TPSS gives cubic Cs$_3$TlCl$_6$ (Fm$\bar{3}$m) a calculated energy band gap of 2.88 eV.